Computed values

| compound | case | method | remark | result |
|---|---|---|---|---|
| tetragonal rutile tin(IV) oxide | substitutional Hg on the Sn site (Hg_Sn), charge +1, spin 1/2, about C2h symmetry, nucleus: Sn with 6 O at 2.03 to 2.07 Å, 2.04 Å from the atom with the most spin, mean of 2 alike | PBEsol on HSE06 geometries | the isotropic part lacks core polarization | isotropic ¹¹⁹Sn hyperfine coupling a 79.1 MHz; axial ¹¹⁹Sn hyperfine coupling b (A∥ = a + 2b) -2.96 MHz |
| Si dangling bond (backed by three C) with added SH near the interface of SiO2 on the polar faces of 4H-SiC (model 3) | d = 0.7 Å into 4H-SiC, interface 1: SiO₂/Si-face 4H-SiC(0001) | HISS | one site in one model; one charge is only metastable; a lower structure may be missing; the carrier is trapped on other atoms nearby; its depth differs with its charge; the same calculation in HSE06 missed its lab check | transition level above valence band of 4H-SiC (0/-1) 3.91 eV |